a collision-limit estimate on PBE0-D3(BJ) run on the gas-phase reaction GeMe2(OH)2 → GeMe(OH)2 + Me (remark: not checked against measurements) finished: log10 of an upper bound on the high-pressure rate constant in s⁻¹ (200 °C) = -17.1, log10 of an upper bound on the high-pressure rate constant in s⁻¹ (300 °C) = -10.9, log10 of an upper bound on the high-pressure rate constant in s⁻¹ (400 °C) = -6.5
r2SCAN run on the bcc V(110) / fcc Cu(111) junction, listed from the bottom up, matched at 5:6 surface cells, strained by up to 1.9%, each crystal's close-packed rows turned from the last one's by 19° (remark: an idealized interface) finished: interlayer spacing (between the lower V and the upper Cu) = 2.25 Å, shortest V-Cu distance (between the lower V and the upper Cu) = 2.44 Å
r2SCAN run on amorphous InGaZnO4 of low density (4.75 g/cm³), O atom (bonded to 1 In and 3 Zn; 3.34 Å from the defect) at interstitial H (charge -1; as a hydroxyl; nearest metals In at 2.6 Å, Zn at 2.7 Å, In at 2.7 Å, Ga at 3.0 Å and Ga at 3.1 Å) (remark: not checked against measurements; a learned potential made the glass; metals trap two of the electrons, and in HSE06 such forms are almost never as stable as charge +1; without the cell's charged background, about 0.2 eV higher per unit of positive charge; with the core hole its sign may differ) finished: initial-state O 1s binding-energy shift (relative to its element's mean in the defect-free film) = 0.14 eV, initial-state O 1s binding-energy shift (relative to the same atom without the defect) = -0.03 eV
r2SCAN ΔSCF on r2SCAN+rVV10 geometries run on clean AlN(10-10) surface, O atom (bonded to H and C, and to Al of the surface) of intact adsorbed EtOH, coverage 1.08 per nm² (remark: its lab check passed, but had no case like this; at best metastable, as a reacted form is lower) finished: core-level O 1s binding energy (from the vacuum level of the adsorbate-free surface, calibrated to one measured line) = 539.66 eV